splitting of Si(OSiH₃)(OH)₂-OH (model cluster for SiO₂) at its Si–O bond by the HF₂⁻ anion together with the NH₄⁺ cation in aqueous medium, microsolvated by 3 additional H2O, c(preassociated etchant) = 1 mol/L, associative path by ωB97M-V/SMD//B3LYP-D4 (remark: this method missed its lab check; the vibrations don't confirm a saddle) → electronic energy of the second transition state relative to the separated reactants (H transfer) -25.2 kJ/mol
aqueous cleavage of the Si-Si bond of SiH₂-Si on an edge of a ten-atom silicon cage capped with H, as on a (100) face (a cluster model of silicon), by OH⁻ with N(CH₃)₄⁺, microsolvated by 3 additional H2O, c(preassociated etchant) = 1 mol/L, associative path by ωB97M-V/SMD//B3LYP-D4 (remark: this method missed its lab check; no saddle was found, so a constrained structure stands in for it) → electronic energy of the second transition state relative to the separated reactants (Si-Si breaks) -46.1 kJ/mol
aqueous oxidation of the Ge-Ge bond of Ge(OGeH3)2(GeH3)-GeH3 (a cluster model of germanium under its native oxide) by peracetic acid, reactants plus 3 explicit H2O, etchant conc. 1 M, multistep oxidative route by ωB97M-V/SMD//B3LYP-D4 (remark: this method missed its lab check; probably too high, as this functional overestimates saddles with a long O-O bond) → electronic energy of the second transition state relative to the separated reactants (2 Ge-O bonds form, Ge-Ge breaks and O-O breaks) 38.7 kJ/mol
the aqueous cleavage of the Sn-O bond of Sn(CH3)2(OH)-OSn(OH)2CH3 (a cluster model of a tin-oxo resist) by H2O2 (keeping its O-O bond), 3 further explicit waters, etchant at 1 mol/L, a path on which the metal first binds the new group by ωB97M-V/SMD//B3LYP-D4 (remark: this method missed its lab check; no saddle was found, so a constrained structure stands in for it; includes the metal's uptake of water; the metal may hold too few waters; forms with a further bridge, which can be much lower, were left out) → electronic energy of the second transition state relative to the separated reactants (Sn-O breaks) -55.7 kJ/mol
aqueous cleavage of the Si-Si bond of SiH(OH)-SiH2 in the ring SiH(OH)(SiH2)5 (a cluster model of amorphous silicon) by F⁻, associative pathway, 3 additional explicit waters, etchant concentration 1 mol/L by ωB97M-V/SMD//B3LYP-D4 (remark: this method missed its lab check; no saddle was found, so a constrained structure stands in for it) → electronic energy of the second transition state relative to the separated reactants (Si-Si breaks) -28.2 kJ/mol